First-principles data

cubic hafnium carbide (HfC) (space group Fm$\bar{3}$m, No. 225), Co impurity, rich limits from the elemental reference phases or the onset of spontaneous vacancy formation, neglecting secondary compound phases by r2SCAN (remark: this method missed its lab check; this route is in doubt) -> equilibrium activation energy of diffusion by Hf vacancies, from its most stable site (Hf-rich) 12.27 eV, equilibrium activation energy of diffusion by C vacancies, from its most stable site (Hf-rich) 2.56 eV, equilibrium activation energy of diffusion by Hf vacancies, from its most stable site (C-rich) 9.47 eV, equilibrium activation energy of diffusion by C vacancies, from its most stable site (C-rich) 5.53 eV
cubic hafnium nitride (HfN) (space group Fm$\bar{3}$m, No. 225), Mg impurity, rich limits from the elemental reference phases or the onset of spontaneous vacancy formation, neglecting secondary compound phases by PBEsol on r2SCAN geometries (remark: the same calculation in r2SCAN missed its lab check) -> equilibrium activation energy of diffusion by Hf vacancies, from its most stable site (Hf-rich) 6.42 eV, equilibrium activation energy of diffusion by Hf vacancies, from its most stable site (N-rich) 4.52 eV
HfB2 (space group P6/mmm), dissolved Ag, rich limits set by the pure elements or spontaneous vacancies, ignoring other compounds by optB86b-vdW on r2SCAN geometries (remark: the same calculation in r2SCAN missed its lab check; may not be converged with the cell's size; this route is in doubt) -> equilibrium activation energy of diffusion by Hf vacancies, from its most stable site (Hf-rich) 11.37 eV, equilibrium activation energy of diffusion by Hf vacancies, from its most stable site (B-rich) 6.68 eV